Calculated properties

Task: estimate the PBEsol result for LiLaSe2 (R-3m, No. 166).
Answer: m_h* (harmonic average over directions) 0.771 m_0, Hill shear modulus 20.65 GPa, E_VRH 52.90 GPa, stiffness matrix element C11 81.89 GPa and stiffness matrix element C12 29.49 GPa

Task: estimate the PET-OMat-S (machine-learned potential) result for Zn2SSe (Pmn21, No. 31).
Answer: cell volume per atom 21.9 Å³/atom

Task: estimate the r2SCAN result for BaMg2Au2 (I4/mmm, No. 139) (under uniaxial strain of -0.75% in the [001] direction).
Answer: density of states within about 0.2 eV of the Fermi energy 0.445 states/eV per atom, strain energy 0.270 meV per atom and uniaxial stress (tension positive) -0.326 GPa

Q: What does PBEsol give for Zn3Ga2Se6 (R3, No. 146) (+2% biaxial strain in (10-10), no Poisson relaxation)?
A: The CBM effective mass is 0.12 m_0.

Task: estimate the PET-OMAD-S (machine-learned potential) result for PbCd2Se2Te (Immm, No. 71).
Answer: cell volume per atom 26.1 Å³/atom

Task: estimate the r2SCAN+D3(BJ)-ATM result for SrVAlS4 (P4/nbm, No. 125).
Answer: maximum spin magnetic moment on a single atom 1.769 μB

Task: estimate the HSE06 result for Sc6GeTe4S (C2/m, No. 12).
Answer: cell volume per atom 23.3 Å³/atom

Q: What does HSE06 give for titanium phosphide (Fm-3m, No. 225)?
A: The cell volume per atom is 15.1 Å³/atom.

Q: What does r2SCAN+rVV10 give for ZrTiSe3Te (Cm) (at 4.5 GPa)?
A: The cell volume per atom is 22.9 Å³/atom.

Task: estimate the PET-OMat-S (machine-learned potential) result for TaGe2 (P4/nmm).
Answer: Hill shear modulus 69.92 GPa, E_VRH 180.0 GPa, ΔE relative to P6222 81.96 meV per atom, ν_H 0.287, longitudinal sound velocity v_l (polycrystalline) 4.733 km s⁻¹ and S-wave velocity of the polycrystalline material 2.587 km s⁻¹

Q: What does PET-OMat-S (machine-learned potential) give for Pd2Pt4Ge3 (Amm2, No. 38) (under uniaxial strain of +2% in the [010] direction)?
A: The strain energy is 1.830 meV per atom and the uniaxial stress (tension positive) is 1.823 GPa.

Task: estimate the DD-r2SCANH result for AgH2OCl (Pmma) (+2% biaxial strain in the (001) plane, other dimensions held).
Answer: calculated lowest direct bandgap 4.322 eV and median optical transition energy E_med 11.90 eV

Q: What does r2SCAN give for BaNiGa2 (Cmcm, No. 63)?
A: The cell volume per atom is 21.9 Å³/atom.

Task: estimate the OFR2 result for VZnGa (P63/mmc, No. 194) (under an applied pressure of 3 GPa).
Answer: magnetic moment 0.39 μB per atom

Q: What does PET-MAD-S 1.6 (machine-learned potential) give for scheelite-type rubidium perrhenate ((100) biaxial strain, ε = +2%)?
A: The strain energy is 1.236 meV per atom and the average in-plane stress (σ_xx + σ_yy)/2 (tensile > 0) is 0.535 GPa.

Q: What does PBEsol give for Ge2N2O (Cmc21, No. 36) (under uniaxial strain of +1.5% in the [100] direction)?
A: The strain energy is 1.267 meV per atom and the uniaxial stress (tension positive) is 2.236 GPa.